Calculated properties

1. FeCaOS (P2_1): DFT-PBEsol θ_D from elastic constants 379.1 K
2. Ba2SnS4 (Ama2): MACE-MPA-0 (machine-learned potential) θ_D from elastic constants 185.7 K
3. titanium orthosilicate (TiSiO4) (P2/c): DFT-PBEsol θ_D from elastic constants 882.9 K
4. CO2 (Pna21): DFT-PBEsol θ_D from elastic constants 1064 K [experiment: CO2 (solid, Pa-3): Debye temperature = 140 K (calorimetric, from low-temperature heat capacity)]
5. AlCd2NO2 (Cmc2_1): DFT-PBEsol θ_D from elastic constants 357.5 K
6. tantalum zirconium vanadium nitride (TaZrV2N4) (Pmm2): DFT-PBEsol θ_D from elastic constants 723.1 K
7. K2RbTeF (P4/mmm): DFT-PBEsol θ_D from elastic constants 214.6 K
8. ScVO4 (P2/c): PET-OMAD-S+D3(BJ) (machine-learned potential) θ_D from elastic constants 626.7 K
9. VP2 (C2/m): DFT-r2SCAN θ_D from elastic constants 731.4 K
10. CuCNSe (R3m): DFT-r2SCAN θ_D from elastic constants 245.0 K
11. sodium zinc antimonide (NaZnSb) (P6_3/mmc): DFT-PBEsol θ_D from elastic constants 234.3 K
12. AgZnAsO4 (Cmcm): DFT-PBEsol θ_D from elastic constants 297.4 K
13. Pd5Zn (Cmmm): DFT-PBEsol θ_D from elastic constants 309.9 K
14. hafnium niobium carbide (HfNbC2) (R3m): DFT-HSE06 θ_D from elastic constants 510.9 K
15. Ta2CAs (R3m): DFT-PBEsol θ_D from elastic constants 429.4 K
16. PbSr4TeSe4 (I4/m): SevenNet-l3i5 (machine-learned potential) θ_D from elastic constants 199.2 K